compound  symmetry  system  method  remark  result
hydroxylated monoclinic HfO<sub>2</sub>(-111) surface (2.3 terminal OH/nm², 2.3 bridging OH/nm²)  -  C atom (bonded to 2 H, and to O and Hf of the surface) of intact adsorbed CH2, coverage 0.76 per nm²  PBEsol ΔSCF on r2SCAN+rVV10 geometries  its lab check passed, but had no case like this; at best metastable, as a reacted form is lower; a bond of the surface opens  binding energy E<sub>b</sub> of the carbon 1s level with respect to the vacuum level of the surface without adsorbates (calibrated to one measured line) 289.35 eV
GaN  P6<sub>3</sub>mc, #186  Ti replacing Ga at a mixed edge–screw threading dislocation with an a+c Burgers vector, Burgers vector 1/3⟨11-23⟩, line along [0001], glide plane (1-100), lowest core structure found, one defect per 10.4 Å of line  DFT (r2SCAN)  -  distance between Ti and its closest neighboring atom at the core, charge +1 1.82 Å; q_Löwdin(Ti) at the dislocation core, defect charge q = +1 1.29 e; core-centre distance of the minimum-energy site, charge +1 3.3 Å; excess Voronoi volume, in the undecorated dislocation core, of the lowest-energy site for defect charge +1 9.9 %
(2×1)-reconstructed Si(100) surface with each dimer atom capped by a single H  -  band of the C-H stretch of CH bonded to two C and Si (one mode per cell) at the reacting site after the step Si-H* + CoCp2 → Si-C5H5* + CoH(C5H5), 1.2 nm² cell  DFT (PBEsol)  not checked against measurements; the product may have lower forms; rough, from few k-points  in-plane IR intensity per cell (x + y) 6.4 km/mol
hafnon (HfSiO<sub>4</sub>)  -  Ti<sub>Hf</sub>–Y<sub>Hf</sub> pair, charge 0, spin 1/2, about C1 symmetry, nucleus: Si with 4 O at 1.61 to 1.67 Å, 3.22 Å from the atom with the most spin  PBEsol on HSE06 geometries  -  ∫(ρ↑ − ρ↓) dV over the atom's Voronoi cell -0.001 electrons
gaseous Ga(NEt2)  -  name: (diethylamido)gallium  G0W0@ωB97X-D3(BJ)//ωB97X-D3(BJ)  -  negative of the energy of occupied level 1 relative to vacuum, counted from the highest, degenerate levels grouped 8.0 eV
bixbyite Y<sub>2</sub>O<sub>3</sub>  -  Hf<sub>Y</sub> center, on the Y site with 6 O neighbours at a mean 2.28 Å, net spin 0 μB at charge +1 and 1 μB at charge 0, in a metastable form at charge +1  HISS  the host also self-traps holes; such values missed their lab check  FWHM at 0 K of the luminescence from hole capture by a centre of charge 0 0.58 eV
Pb monomer on monolayer MoSe<sub>2</sub>  -  -  transition-state theory on r2SCAN+rVV10  this method missed its lab check on barriers; the prefactor is assumed, and may be tenfold off; only a scale, as the barrier is under 3 kT  hopping rate per path in the easiest direction at 400 °C 8.3e+11 s⁻¹
α-quartz SiO2(10-10) with 7.6 vicinal silanols per nm²  -  etch step (*O)SiF3 + HF(g) + HF(g) → *OH + HF(g) + SiF4(g) (HF breaking the last Si-O back bond, with a second HF as the proton's relay; once the site has reacted with 2 HF), 1.31 nm² cell  HSE06-D3(BJ)//r2SCAN+rVV10 with a CCSD(T) cluster correction  r2SCAN+rVV10 missed its lab check on barriers; a higher saddle may lie on the way; the saddle covers only a later part of the step  barrier height ΔE‡ above the adsorbed pre-reaction complex 1.79 eV; saddle-point energy relative to the separated-reactant asymptote 0.74 eV
WSi<sub>2</sub>  I4/mmm, #139  Fe<sub>W</sub> center, rich limits set by the pure elements or spontaneous vacancies, ignoring other compounds  DFT (r2SCAN)  not checked against measurements; may not be converged with the cell's size  solution energy of Fe under W-rich conditions, relative to bulk Fe 1.29 eV; solution energy of Fe under Si-rich conditions, relative to bulk Fe 0.35 eV
SiH4 adsorbed on Ru(0001) precovered with 5.9 Cl per nm²  -  1.02 nm² cell  r2SCAN+rVV10//rev-vdW-DF2  the same calculation in rev-vdW-DF2 missed its lab check on clean surfaces; a pose with a barely broken bond is lower; an adsorbed state may be short-lived; only a state on top of the layer, and a chemisorbed one may have been missed; it may split as it lands  adsorption energy E<sub>ads</sub> (negative = bound) -0.24 eV
polar orthorhombic (Pca21) Hf<sub>0.75</sub>Zr<sub>0.25</sub>O<sub>2</sub> with Ga on 12.5% of the cation sites and compensating vacancies on 3.12% of the O sites  -  stress-free, one quasi-random Hf21Zr7Ga4O62 cell, lowest unconstrained path found for polarization reversal in 32 formula units  r2SCAN+rVV10  -  cell volume per cation at the saddle point 33.23 Å³; theoretical energy band gap (at the transition state) 3.5 eV
MgAl<sub>2</sub>O<sub>4</sub> spinel  Fd-3m, #227  Ti<sub>i</sub> center  DD-RSH-CAM  a lower state may be missing; this method missed its lab check on levels  FWHM at 300 K of the luminescence from hole capture by a centre of charge +2 0.88 eV
amorphous InGaZnO_x (In/Ga/Zn molar ratio 1/2/1)  -  O atom (neighbours Ga at 1.85 Å (which has 4 O), Ga at 2.08 Å (5 O), In at 2.12 Å (5 O); 2.16 Å from the defect) at an O vacancy (charge +2; the missing O was bonded to 1 In and 3 Ga; nearest metals In at 2.0 Å, Ga at 2.3 Å, Ga at 2.3 Å, Ga at 2.6 Å and Ga at 3.4 Å), 1 eV broadening, energy scale calibrated to ZnO's measured peak  r2SCAN with half a core hole  not checked against measurements; a learned potential made the glass; includes a lasting rearrangement of the glass  cross section at the 1st of 3 maxima in the O K-edge NEXAFS spectrum 0.93 Mb; σ<sub>peak</sub> (O K-edge, 2nd of 3 peaks) 1.15 Mb; maximum cross-section of the 3rd of 3 peaks in the O K-edge absorption spectrum 0.45 Mb
aqueous [In(H2PO4)3(H2O)3]  -  octahedral, singlet, ligand bound by 3 phosphoryl O, protonated at phosphoryl O ×6; ligand, in any protonation state: phosphate  B3LYP-D4/C-PCM with no outer waters  -  shortest In–phosphoryl O bond distance 2.127 Å; longest In–O(phosphoryl) distance 2.150 Å; shortest In–O(aqua) bond length 2.223 Å; maximum In–O(water) bond length 2.260 Å
SiHCH<sub>2</sub>CHCH<sub>2</sub>* dissociation into CH<sub>2</sub>CHCH<sub>2</sub>* and SiH* on the Co/Si-terminated CoSi<sub>2</sub>(110) surface  -  -  rev-vdW-DF2  not checked against measurements; the surface itself rearranges  reaction energy relative to isolated adsorbed species, without coadsorbate interactions 0.02 eV
free-standing (01-11) La<sub>2</sub>O<sub>3</sub> slab (hexagonal, P-3m1) comprising 6 cation layers  -  indexed on a 3.9 × 3.9 × 6.1 Å cell, 2×1 cell, with 1 × (O replaced by 2 Cl) on each face per 55 Å² cell  r2SCAN+rVV10  not checked against measurements  effective co-ordination number of cation layer 1, counting inwards from each face and averaging the two 5.5; effective co-ordination number of cation layer 2, counting inwards from each face and averaging the two 5.9; effective co-ordination number of cation layer 3, counting inwards from each face and averaging the two 5.9
the gas-phase oxidative addition CoH(PF3)3 + CH4 → CoH2(CH3)(PF3)3  -  -  transition-state theory with Eckart tunneling on PBE0-D3(BJ)//ωB97X-D3(BJ)  the same calculation in ωB97M-V missed its lab check on rates; may be far slower at low pressure  log10 of the bimolecular rate constant in cm³/(molecule·s) at 100 °C (high-pressure limit) -18.9; log10 of the bimolecular rate constant in cm³/(molecule·s) at 200 °C (high-pressure limit) -17.7; log10 of the bimolecular rate constant in cm³/(molecule·s) at 300 °C (high-pressure limit) -16.9; log10 of the bimolecular rate constant in cm³/(molecule·s) at 400 °C (high-pressure limit) -16.4
N vacancy near the amorphous Al<sub>2</sub>O<sub>3</sub>/amorphous Si<sub>3</sub>N<sub>4</sub> interface  -  4.1 Å into the amorphous Si3N4 from interface 2, at a site bonded to 2 Si  hybrid DFT (HSE06)  one site in one model; this method missed its lab check; includes rebonding  vertical trap level E<sub>T</sub> − E<sub>V</sub>(a-Si<sub>3</sub>N<sub>4</sub>) for charge 0 → +1 0.88 eV; lattice relaxation energy following the vertical 0 → +1 transition 2.05 eV; ΔQ (+1/0) 12.0 amu^½ Å
CHOH on Ir(111) with 7.8 preadsorbed Cl atoms per nm²  -  1.03 nm² cell  rev-vdW-DF2  the layer rearranges into a higher form than its reference, and a lower one may exist; the search may have missed a lower arrangement of the layer  smallest bond length between C of the adsorbate and Ir of the surface 1.95 Å; d(C–H) in the adsorbate 1.10 Å; d(C–O) in the adsorbate 1.28 Å; d(O–H) in the adsorbate 1.02 Å
isolated Ca atom on substrate-free 1H-WSe<sub>2</sub> single layer with a same-side Se vacancy pair on nearest-neighbour sites of the upper face  -  where it lands from below  r2SCAN+rVV10  this method missed its lab check  z coordinate relative to the sheet's mid-plane -3.48 Å
SiCl<sub>2</sub>* → SiCl* + Cl* on C-precovered, Si-terminated Mo<sub>3</sub>Si(110) (8.9 C/nm²)  -  1.35 nm² cell  rev-vdW-DF2  this method missed its lab check on clean surfaces' barriers; the saddle has no imaginary mode on a rigid slab; the surface itself rearranges; may include a further rebuilding of the surface; any barrier to entering the layer is left out  apparent activation energy relative to the gas-phase reactant -1.49 eV
aqueous-phase Si–O bond breaking in the Si(OH)<sub>3</sub>-OB(OH)<sub>2</sub> borosilicate-glass cluster model by anionic OH⁻ with N(CH<sub>3</sub>)<sub>4</sub>⁺  -  3 further explicit waters, etchant at 1 mol/L, its parts already together, associative path  ωB97M-V/C-PCM//B3LYP-D4  this method missed its lab check; the change with temperature is unreliable  log10 k (Eyring, per bond, k in s⁻¹, 80 °C, 1 M preassociated etchant) 4.9
amorphous Ga-Zn-O with Ga:Zn = 1:2  -  O atom (bonded to 1 Ga and 2 Zn; 3.23 Å from the defect) at interstitial H (charge +1; as a hydroxyl; nearest metals Zn at 2.5 Å, Ga at 2.5 Å, Zn at 2.6 Å, Zn at 2.9 Å and Zn at 3.1 Å)  HSE06 on r2SCAN geometries  such values missed their lab check; a learned potential made the glass  oxygen-17 quadrupolar coupling C_Q 3.56 MHz
gaseous ZrCl3(NEtMe)  -  name: trichloro(ethylmethylamido)zirconium  binary-encounter-Bethe (BEB) theory on G0W0 levels//ωB97X-D3(BJ)  not checked against measurements  ionization rate constant K<sub>iz</sub> for Maxwellian electrons at T<sub>e</sub> = 2 eV 5e-16 m³/s; ionization rate constant K<sub>iz</sub> for Maxwellian electrons at T<sub>e</sub> = 3 eV 4.7e-15 m³/s; ionization rate constant K<sub>iz</sub> for Maxwellian electrons at T<sub>e</sub> = 5 eV 3.3e-14 m³/s; ionization rate constant K<sub>iz</sub> for Maxwellian electrons at T<sub>e</sub> = 10 eV 1.8e-13 m³/s